Calculated properties

Cd$_5$BeS$_4$Te$_2$ (#156)
functional: r2SCAN
lattice constant a: 4.204 angstrom
length of lattice vector c: 20.77 angstrom
volumetric mass density: 4.985 g cm⁻³
average nearest-neighbor distance: 2.505 angstrom

Mn$_3$Mg$_3$Se$_2$Te$_4$ (#156)
functional: MACE-MPA-0 (machine-learned potential)
arithmetic mean of the Voigt and Reuss shear moduli: 11.95 GPa
Young's modulus E in the Hill approximation: 32.39 GPa
stiffness matrix element C11: 53.85 GPa
stiffness matrix element C12: 29.58 GPa
stiffness matrix element C13: 26.45 GPa
stiffness matrix element C33: 64.43 GPa

FeCsSb (#129), pressure: 4 GPa
functional: mBEEF
average volume per atom: 28.2 A^3/atom

HfRuIn5 (P4/mmm)
functional: HSE06
compression modulus: 97 GPa